{"compound": "CH3CHO* + O* → CH3CO* + OH* on Mo(110)", "method": "optB88-vdW//rev-vdW-DF2", "remark": "the same calculation in rev-vdW-DF2 missed its lab check; a lower path, on which other bonds change too, may exist", "activation energy relative to the separately adsorbed reactants [eV]": 1.58}
{"compound": "reaction RhCp(CO)2* + O* → Rh(cyclo[CCHCHCHCH])(CO)2* + OH* on Rh(211)", "method": "optB88-vdW//rev-vdW-DF2", "remark": "the same calculation in rev-vdW-DF2 missed its lab check; a bond is so stretched that an adsorbate may be little more than its pieces; the barrier may be far too high, as the path may not begin at the reactant's lowest pose", "activation energy relative to the separately adsorbed reactants [eV]": 1.61}
{"compound": "reaction cod* + O* → cyclo[CCH2CH2CHCHCH2CH2CH]* + OH* on Ru(0001)", "system": "cod: 1,5-cyclooctadiene", "method": "rev-vdW-DF2", "remark": "this method missed its lab check", "activation energy relative to the separately adsorbed reactants [eV]": 1.26}
{"compound": "the reaction Me-amd* + NH3* → HMe-amd* + NH2* on Ir(111)", "system": "HMe-amd: N,N'-dimethylacetamidine, Me-amd: N,N'-dimethylacetamidinate", "method": "r2SCAN+rVV10//rev-vdW-DF2", "remark": "the same calculation in rev-vdW-DF2 missed its lab check", "activation energy relative to the separately adsorbed reactants [eV]": 0.90}